A (010) slab of TaVO5 in P21/m (7.4-Å-thick slab) was studied in GGA-PBEsol, where its surface energy equals 0.6 J/m2.
A (10-10) slab of V2AlC MAX phase (10.0-Å-thick slab) was studied in PET-OMAD-S (machine-learned potential), where its surface energy equals 3.2 J/m2.
Within GGA-PBEsol, a (100) slab of ordered AlP0.4As0.6 in I-4m2 (4.0-Å-thick slab) is found to have a surface energy of 0.7 J/m2.
Within rigid-ion Morse (force field), a (010) slab of ordered Mg0.6Zn0.4O in Immm (4.2-Å-thick slab) is found to have a surface energy of 1.1 J/m2.